First-principles data

We ran HISS on VFeSb in P63/mmc and found that its DOS near E_F (about ±0.2 eV) is 0.193 states/eV per atom.
When trigonal BaPdAsO6 in P312 is calculated with r²SCAN+rVV10, the DOS near E_F (about ±0.2 eV) is 0.595 states/eV per atom.
We ran r²SCAN+SOC on orthorhombic MgZr2Ta in Cmmm and found that its DOS near E_F (about ±0.2 eV) is 0.900 states/eV per atom and its average Fermi velocity is 2.816 10⁵ m/s.
We ran LDA on cubic ScHfRuPt in F-43m (keeping the ScHfRuCo lattice) and found that its DOS near E_F (about ±0.2 eV) is 0.670 states/eV per atom and its average Fermi velocity is 4.742 10⁵ m/s.
We ran HSE06 on cubic VPd7 in Fm-3m and found that its DOS near E_F (about ±0.2 eV) is 0.568 states/eV per atom, its near-E_F spin polarization is 68.08 % and its maximum site-projected spin moment is 2.395 μB.
We ran LDA (VWN) on orthorhombic Au2Al in Cmc2_1 and found that its DOS near E_F (about ±0.2 eV) is 0.275 states/eV per atom.
When tetragonal Nb2Tl in I4/mmm is calculated with MS1, the DOS near E_F (about ±0.2 eV) is 0.737 states/eV per atom and the average Fermi velocity is 3.698 10⁵ m/s.
When ZrNi4Ga in F-43m is calculated with optB88-vdW, the DOS near E_F (about ±0.2 eV) is 0.841 states/eV per atom.